When zinc- and titanium-codoped wurtzite AlN, with 8.33% and 8.33% of cation sites occupied, respectively ((0001) film, +3% biaxial strain, Al40Zn4Ti4N48 SQS cell, homogeneous polarization switching via the h-BN-like structure) is calculated with r2SCAN+rVV10 (remark: this method missed its lab check; real films switch at far lower fields), the homogeneous-switching coercive field from the path's steepest slope, forward is 18.1 MV/cm and the backward intrinsic coercive field (maximum-slope estimate from the switching path) is 17.5 MV/cm.
We ran r2SCAN+rVV10 on polar orthorhombic (Pca21) HfO2 with N on 3.12% of the anion sites and F on 3.12% of the anion sites (Hf32O60N2F2 cell relaxed to zero stress, spatially uniform P reversal passing through the tetragonal configuration) (remark: this method missed its lab check; the tetragonal structure is distorted; real films switch at far lower fields) and found that its homogeneous-switching coercive field from the path's steepest slope, forward is 20.9 MV/cm and its backward intrinsic coercive field (maximum-slope estimate from the switching path) is 21.1 MV/cm.
We ran DFT-LDA on calcium- and zirconium-codoped wurtzite GaN, with 8.33% and 8.33% of cation sites occupied, respectively ((0001) film, 0% biaxial strain, Ga40Ca4Zr4N48 SQS cell, homogeneous polarization switching via the h-BN-like structure) (remark: the same calculation in r2SCAN+rVV10 missed its lab check; real films switch at far lower fields) and found that its homogeneous-switching coercive field from the path's steepest slope, forward is 34.7 MV/cm and its backward intrinsic coercive field (maximum-slope estimate from the switching path) is 33.7 MV/cm.
We ran r2SCAN+rVV10 on Pca2₁ HfO2 with 6.25% La on cation sites and compensating vacancies on 1.56% of O sites, dopants filling adjacent cation planes perpendicular to the b axis in turn (stress-free Hf30La2O63 supercell, uniform polarization switching through the Pbcm phase, oxygen passing through the cation planes) (remark: this method missed its lab check; real films switch at far lower fields) and found that its homogeneous-switching coercive field from the path's steepest slope, forward is 19.0 MV/cm and its backward intrinsic coercive field (maximum-slope estimate from the switching path) is 18.2 MV/cm.
When beryllium-doped ZrO2 in the polar Pca2_1 phase, Be on 3.12% of cation sites with compensating V_O on 1.56% of O sites ((001) film, -2% biaxial strain, Zr31BeO63 SQS cell, homogeneous polarization switching via Pbcm with O crossing the cation planes) is calculated with DFT (PBEsol) (remark: the same calculation in r2SCAN+rVV10 missed its lab check; real films switch at far lower fields), the homogeneous-switching coercive field from the path's steepest slope, forward is 19.1 MV/cm and the backward intrinsic coercive field (maximum-slope estimate from the switching path) is 15.2 MV/cm.
When Hf0.5Zr0.5O2:(Y,W) in the polar Pca2₁ phase, on 12.5% and 6.25% of cation sites respectively (unstressed, one Hf13Zr13Y4W2O64 SQS, uniform polarization inversion, polar → tetragonal → reversed polar) is calculated with DFT-LDA (remark: the same calculation in r2SCAN+rVV10 missed its lab check; real films switch at far lower fields), the homogeneous-switching coercive field from the path's steepest slope, forward is 10.6 MV/cm and the backward intrinsic coercive field (maximum-slope estimate from the switching path) is 8.5 MV/cm.
We ran DFT (r2SCAN) on gadolinium-doped HfO2 in the polar Pca2_1 phase, Gd on 6.25% of cation sites with compensating V_O on 1.56% of O sites ((111) film, -3% biaxial strain, Hf30Gd2O63 SQS cell, homogeneous polarization switching via the tetragonal phase) (remark: the same calculation in r2SCAN+rVV10 missed its lab check; real films switch at far lower fields) and found that its homogeneous-switching coercive field from the path's steepest slope, forward is 8.6 MV/cm and its backward intrinsic coercive field (maximum-slope estimate from the switching path) is 6.5 MV/cm.
When polar orthorhombic (Pca21) HfO2 with Sn on 6.25% of the cation sites ((001) film at 0% biaxial strain, one quasi-random Hf30Sn2O64 cell, uniform polarization reversal with oxygen crossing the cation planes, through Pbcm) is calculated with DFT (PBEsol) (remark: the same calculation in r2SCAN+rVV10 missed its lab check; real films switch at far lower fields), the homogeneous-switching coercive field from the path's steepest slope, forward is 17.4 MV/cm and the backward intrinsic coercive field (maximum-slope estimate from the switching path) is 17.4 MV/cm.
We ran r2SCAN+rVV10 on polar orthorhombic (Pca21) ZrO2 with uncompensated vacancies on 3.12% of the O sites ((111) film at +2% biaxial strain, Zr32O62 cell, uniform polarization reversal with oxygen crossing the cation planes, through Pbcm) (remark: this method missed its lab check; real films switch at far lower fields) and found that its homogeneous-switching coercive field from the path's steepest slope, forward is 14.1 MV/cm and its backward intrinsic coercive field (maximum-slope estimate from the switching path) is 13.8 MV/cm.
We ran r2SCAN+rVV10 on ZrO2:(Mg,W) in the polar Pca2₁ phase, on 6.25% and 6.25% of cation sites respectively (unstressed, one Zr28Mg2W2O64 SQS, uniform polarization inversion, polar → tetragonal → reversed polar) (remark: this method missed its lab check; real films switch at far lower fields) and found that its homogeneous-switching coercive field from the path's steepest slope, forward is 7.9 MV/cm and its backward intrinsic coercive field (maximum-slope estimate from the switching path) is 8.0 MV/cm.
We ran r2SCAN+rVV10 on HfO2:(Ba,W) in the polar Pca2₁ phase, on 3.12% and 3.12% of cation sites respectively (0 GPa, one Hf30BaWO64 quasirandom supercell, spatially uniform +P to −P switching, cross-plane oxygen motion through Pbcm) (remark: this method missed its lab check; real films switch at far lower fields) and found that its homogeneous-switching coercive field from the path's steepest slope, forward is 17.3 MV/cm and its backward intrinsic coercive field (maximum-slope estimate from the switching path) is 19.3 MV/cm.
When the noncentrosymmetric orthorhombic Pca2₁ polymorph of Hf0.5Zr0.5O2 ((011) film, 0% biaxial strain, Hf16Zr16O64 SQS cell, homogeneous polarization switching via Pbcm with O crossing the cation planes) is calculated with r2SCAN+rVV10 (remark: this method missed its lab check; real films switch at far lower fields), the homogeneous-switching coercive field from the path's steepest slope, forward is 15.8 MV/cm and the backward intrinsic coercive field (maximum-slope estimate from the switching path) is 15.9 MV/cm.
We ran DFT (r2SCAN) on ZrO2:(Sc,V) in the polar Pca2₁ phase, on 6.25% and 6.25% of cation sites respectively (at zero stress, one Zr28Sc2V2O64 SQS realization, spatially uniform switching, roles of polar and spacer layers exchanged) (remark: the same calculation in r2SCAN+rVV10 missed its lab check; real films switch at far lower fields) and found that its homogeneous-switching coercive field from the path's steepest slope, forward is 4.2 MV/cm and its backward intrinsic coercive field (maximum-slope estimate from the switching path) is 6.5 MV/cm.
When ZrO2:(Ca,Mo) in the polar Pca2₁ phase, on 6.25% and 6.25% of cation sites respectively (unstressed, one Zr28Ca2Mo2O64 SQS, uniform polarization inversion, polar → tetragonal → reversed polar) is calculated with DFT (PBEsol) (remark: the same calculation in r2SCAN+rVV10 missed its lab check; probably an upper bound; real films switch at far lower fields), the homogeneous-switching coercive field from the path's steepest slope, forward is 8.1 MV/cm and the backward intrinsic coercive field (maximum-slope estimate from the switching path) is 9.1 MV/cm.
We ran DFT-LDA on scandium-doped Hf0.25Zr0.75O2 in the polar Pca2_1 phase, Sc on 6.25% of cation sites with compensating V_O on 1.56% of O sites (0 GPa, one Zr23Hf7Sc2O63 quasirandom supercell, spatially uniform +P to −P switching, cross-plane oxygen motion through Pbcm) (remark: the same calculation in r2SCAN+rVV10 missed its lab check; real films switch at far lower fields) and found that its homogeneous-switching coercive field from the path's steepest slope, forward is 16.6 MV/cm and its backward intrinsic coercive field (maximum-slope estimate from the switching path) is 16.2 MV/cm.
When polar orthorhombic (Pca21) HfO2 with Al on 6.25% of the cation sites and Ta on 6.25% of the cation sites ((001) film at -2% biaxial strain, one quasi-random Hf28Al2Ta2O64 cell, uniform polarization reversal with the polar and spacer layers swapping roles) is calculated with DFT (r2SCAN) (remark: the same calculation in r2SCAN+rVV10 missed its lab check; real films switch at far lower fields), the homogeneous-switching coercive field from the path's steepest slope, forward is 17.6 MV/cm and the backward intrinsic coercive field (maximum-slope estimate from the switching path) is 15.6 MV/cm.
We ran DFT (r2SCAN) on lithium- and phosphorus-codoped wurtzite GaN, with 8.33% and 8.33% of cation sites occupied, respectively (stress-free, single Ga40Li4P4N48 special quasirandom structure, collective polarization reversal through the hexagonal-BN-like intermediate) (remark: the same calculation in r2SCAN+rVV10 missed its lab check; real films switch at far lower fields) and found that its homogeneous-switching coercive field from the path's steepest slope, forward is 36.3 MV/cm and its backward intrinsic coercive field (maximum-slope estimate from the switching path) is 37.8 MV/cm.
We ran DFT-LDA on calcium-doped wurtzite ZnS (25% of cation sites) (stress-free, single Zn36Ca12S48 special quasirandom structure, collective polarization reversal through the hexagonal-BN-like intermediate) (remark: the same calculation in r2SCAN+rVV10 missed its lab check; real films switch at far lower fields) and found that its homogeneous-switching coercive field from the path's steepest slope, forward is 25.9 MV/cm and its backward intrinsic coercive field (maximum-slope estimate from the switching path) is 24.0 MV/cm.
When the polar Pca2₁ phase of ZrO2 doped with N on 3.12% of anion sites and compensated by vacancies on 1.56% of O sites ((001) orientation, 0% equibiaxial strain, Zr32O61N2 simulation cell, homogeneous P reversal via Pbcm, O traversing the metal-ion planes) is calculated with r2SCAN+rVV10 (remark: this method missed its lab check; real films switch at far lower fields), the homogeneous-switching coercive field from the path's steepest slope, forward is 15.6 MV/cm and the backward intrinsic coercive field (maximum-slope estimate from the switching path) is 14.6 MV/cm.
We ran DFT-LDA on ZrO2:(Mg,Nb) in the polar Pca2₁ phase, on 3.12% and 6.25% of cation sites respectively (0 GPa, one Zr29Nb2MgO64 quasirandom supercell, spatially uniform +P to −P switching, cross-plane oxygen motion through Pbcm) (remark: the same calculation in r2SCAN+rVV10 missed its lab check; real films switch at far lower fields) and found that its homogeneous-switching coercive field from the path's steepest slope, forward is 13.9 MV/cm and its backward intrinsic coercive field (maximum-slope estimate from the switching path) is 14.0 MV/cm.
We ran DFT (r2SCAN) on holmium-doped HfO2 in the polar Pca2_1 phase, Ho on 6.25% of cation sites with compensating V_O on 1.56% of O sites (at zero stress, one Hf30Ho2O63 SQS realization, spatially uniform switching, roles of polar and spacer layers exchanged) (remark: the same calculation in r2SCAN+rVV10 missed its lab check; another path to the same state is lower; real films switch at far lower fields) and found that its homogeneous-switching coercive field from the path's steepest slope, forward is 13.9 MV/cm and its backward intrinsic coercive field (maximum-slope estimate from the switching path) is 11.7 MV/cm.
We ran r2SCAN+rVV10 on polar orthorhombic (Pca21) Hf0.5Zr0.5O2 with Sn on 6.25% of the cation sites ((001) film at 0% biaxial strain, one quasi-random Hf15Zr15Sn2O64 cell, uniform polarization reversal with oxygen crossing the cation planes, through Pbcm) (remark: this method missed its lab check; real films switch at far lower fields) and found that its homogeneous-switching coercive field from the path's steepest slope, forward is 15.3 MV/cm and its backward intrinsic coercive field (maximum-slope estimate from the switching path) is 15.3 MV/cm.
We ran r2SCAN+rVV10 on polar orthorhombic (Pca21) ZrO2 with Sn on 6.25% of the cation sites ((111) film, -2% biaxial strain, Zr30Sn2O64 SQS cell, homogeneous polarization switching via the tetragonal phase) (remark: this method missed its lab check; real films switch at far lower fields) and found that its homogeneous-switching coercive field from the path's steepest slope, forward is 9.5 MV/cm and its backward intrinsic coercive field (maximum-slope estimate from the switching path) is 7.2 MV/cm.
We ran DFT (r2SCAN) on HfO2:(Mg,W) in the polar Pca2₁ phase, on 3.12% and 3.12% of cation sites respectively (at zero stress, one Hf30MgWO64 SQS realization, spatially uniform switching, roles of polar and spacer layers exchanged) (remark: the same calculation in r2SCAN+rVV10 missed its lab check; real films switch at far lower fields) and found that its homogeneous-switching coercive field from the path's steepest slope, forward is 18.5 MV/cm and its backward intrinsic coercive field (maximum-slope estimate from the switching path) is 18.3 MV/cm.
We ran DFT-LDA on lithium- and yttrium-codoped wurtzite ZnO, with 8.33% and 8.33% of cation sites occupied, respectively (stress-free, single Zn40Li4Y4O48 special quasirandom structure, collective polarization reversal through the hexagonal-BN-like intermediate) (remark: the same calculation in r2SCAN+rVV10 missed its lab check; real films switch at far lower fields) and found that its homogeneous-switching coercive field from the path's steepest slope, forward is 11.6 MV/cm and its backward intrinsic coercive field (maximum-slope estimate from the switching path) is 12.4 MV/cm.
When polar orthorhombic (Pca21) HfO2 with Sr on 3.12% of the cation sites and Mo on 3.12% of the cation sites (stress-free, one quasi-random Hf30SrMoO64 cell, uniform polarization reversal with oxygen crossing the cation planes, through Pbcm) is calculated with DFT (PBEsol) (remark: the same calculation in r2SCAN+rVV10 missed its lab check; real films switch at far lower fields), the homogeneous-switching coercive field from the path's steepest slope, forward is 18.3 MV/cm and the backward intrinsic coercive field (maximum-slope estimate from the switching path) is 20.0 MV/cm.
We ran DFT (r2SCAN) on calcium-doped wurtzite ZnO (25% of cation sites) ((0001) film, +2% biaxial strain, Zn36Ca12O48 SQS cell, homogeneous polarization switching via the h-BN-like structure) (remark: the same calculation in r2SCAN+rVV10 missed its lab check; real films switch at far lower fields) and found that its homogeneous-switching coercive field from the path's steepest slope, forward is 14.5 MV/cm and its backward intrinsic coercive field (maximum-slope estimate from the switching path) is 13.9 MV/cm.
We ran DFT-LDA on erbium-doped ZrO2 in the polar Pca2_1 phase, Er on 6.25% of cation sites with compensating V_O on 1.56% of O sites ((111) film, -2% biaxial strain, Zr30Er2O63 SQS cell, homogeneous polarization switching via the tetragonal phase) (remark: the same calculation in r2SCAN+rVV10 missed its lab check; real films switch at far lower fields) and found that its homogeneous-switching coercive field from the path's steepest slope, forward is 10.6 MV/cm and its backward intrinsic coercive field (maximum-slope estimate from the switching path) is 8.8 MV/cm.
When zinc- and titanium-codoped wurtzite AlN, with 16.7% and 16.7% of cation sites occupied, respectively ((0001) film, +2% biaxial strain, Al32Zn8Ti8N48 SQS cell, homogeneous polarization switching via the h-BN-like structure) is calculated with DFT (PBEsol) (remark: the same calculation in r2SCAN+rVV10 missed its lab check; real films switch at far lower fields), the homogeneous-switching coercive field from the path's steepest slope, forward is 17.2 MV/cm and the backward intrinsic coercive field (maximum-slope estimate from the switching path) is 16.7 MV/cm.
When beryllium- and hafnium-codoped wurtzite GaN, with 12.5% and 12.5% of cation sites occupied, respectively (stress-free, single Ga36Be6Hf6N48 special quasirandom structure, collective polarization reversal through the hexagonal-BN-like intermediate) is calculated with DFT (r2SCAN) (remark: the same calculation in r2SCAN+rVV10 missed its lab check; real films switch at far lower fields), the homogeneous-switching coercive field from the path's steepest slope, forward is 27.3 MV/cm and the backward intrinsic coercive field (maximum-slope estimate from the switching path) is 27.1 MV/cm.
When Al-doped wurtzite Zn0.67Mg0.33O with Al on 4.17% of cation sites and charge-compensating vacancies on 2.08% of cation sites (stress-free, single Zn29Mg16Al2O48 special quasirandom structure, collective polarization reversal through the hexagonal-BN-like intermediate) is calculated with DFT (PBEsol) (remark: the same calculation in r2SCAN+rVV10 missed its lab check; real films switch at far lower fields), the homogeneous-switching coercive field from the path's steepest slope, forward is 11.4 MV/cm and the backward intrinsic coercive field (maximum-slope estimate from the switching path) is 10.1 MV/cm.
We ran r2SCAN+rVV10 on polar orthorhombic (Pca21) HfO2 with Ti on 12.5% of the cation sites ((001) epitaxial film, biaxial strain of +2%, alloy modelled by one Hf28Ti4O64 SQS, spatially uniform switching where the spacer layers turn polar and the polar layers turn into spacers) (remark: this method missed its lab check; the path passes a structure below both polar states; real films switch at far lower fields) and found that its homogeneous-switching coercive field from the path's steepest slope, forward is 29.2 MV/cm and its backward intrinsic coercive field (maximum-slope estimate from the switching path) is 28.0 MV/cm.